With GGA-PBEsol, we obtain for orthorhombic ordered PbS$_{0.25}$Se$_{0.5}$Te$_{0.25}$ [No. 22] (+3% biaxial strain parallel to (110), zero out-of-plane strain) (remark: doubtful: it relaxed to a cell whose proportions differ from the given one's by over 8%) an elastic strain energy of 18.15 meV/atom and an average in-plane stress (tensile positive) of 3.145 GPa.

Calculations on C5H5BO4 [P21/c] (-2.4% biaxial strain in the (001) plane) with r2SCAN+D3(BJ)-ATM yield an average electron effective mass of 4.51 mₑ.

Calculations on monoclinic Co$_2$Ag$_2$CuIr [No. 12] with HSEsol yield a total magnetic moment per atom of 0.86 μB per atom.

With HSE, we obtain for quartz-type germanium dioxide (remark: doubtful) a directionally averaged hole effective mass (harmonic mean) of 3.785 mₑ.

Calculations on orthorhombic FeCuGe [No. 63] (using the FeCuSi cell parameters) with GGA-PBEsol yield an average DOS within approximately ±0.4 eV of the Fermi level of 0.554 states/eV per atom and a largest local magnetic moment (spin contribution) of 1.626 μB.

With rev-vdW-DF2, we obtain for In7GaSe4S4 [P3m1] an average electron effective mass of 0.11 mₑ.

With mBEEF, we obtain for MgAuB4 [P6/mmm] an average DOS within approximately ±0.2 eV of the Fermi level of 0.268 states/eV per atom.

Calculations on tetragonal Hf$_5$Zn$_4$Al [No. 123] with r²SCAN yield a ρ of 11.00 g/cm^3, a mean distance to the closest neighbouring atom of 2.841 Å, a lattice constant a of 3.237 Å and a d$_{avg}$ (Hf site to first-shell neighbours) of 2.961 Å.